Calculated properties

| compound | symmetry | method | optical absorption per unit volume of a small spherical particle in water between 400 and 700 nm [μm²/μm³] | optical absorption per unit volume of a small spherical particle in water between 700 and 1350 nm [μm²/μm³] |
|---|---|---|---|---|
| hexagonal PtScGe | P63mc, no. 186 | DFT (r2SCAN) | 12 | 9.9 |